Within HSE06, O_N–V_N in beta-Si3N4 (charge +1, spin 1/2, on the N site with 3 Si at a mean 1.73 Å and the N site with 3 Si at a mean 1.74 Å, about Cs symmetry, nucleus: N with 3 Si at 1.71 to 1.73 Å, 2.79 Å from the atom with the most spin) (remark: this charge is never the stable one) is found to have an isotropic part of the nitrogen-14 hyperfine tensor of 27.7 MHz, a dipolar hyperfine coupling T of ¹⁴N (A∥ = A_iso + 2T) of 6.77 MHz, a ¹⁴N nuclear quadrupole coupling constant of -1.69 MHz, an EFG asymmetry parameter η of 0.24, a net spin within the atom's Voronoi cell of 0.125 electrons and a s-projected spin magnetization within the atom's PAW sphere of 0.010 electrons.